Computed values

| Formula | Symmetry | Case | Method | Work function [eV] |
|---|---|---|---|---|
| rhombohedral La4YON4 | R-3m | (10-17) surface plane | r2SCAN+rVV10 | 2.02 |
| orthorhombic Ni5Pt3 | Cmmm | (110) surface plane | r²SCAN | 4.61 |